First-principles data

Co incorporated on the Ni sublattice (Co_{Ni}) (next to 2 Ag and 10 Ni) in Ni7Ag (space group Fm-3m, cubic) (dopant: Co, 14.3%) was studied in BLYP, where its DOS near EF (about ±0.4 eV) equals 1.408 states/eV per atom, its spin polarization near the Fermi level equals -68.74 %, its total magnetic moment per cell equals 4.952 μ_B and its maximum local spin moment equals 1.683 μ_B. Si incorporated on the Sb sublattice (Si_{Sb}) in paraelectric SbSI (space group Pnma, orthorhombic) (sublattice concentration 1/8) was studied in r2SCAN+rVV10 (remark: doubtful: it includes the strain energy of another functional's geometry), where its substitutional energy equals 0.66 eV. Within DFT (PBEsol), a (11-20)-oriented surface of CsRbSnF6 (space group P3m1, trigonal) (6.2 Å thick) is found to have an ionization potential of 7.83 eV. NbS2 (space group P4_2/mnm, tetragonal) was studied in DFT (PBEsol), where its V/N equals 19.7 Å^3/atom.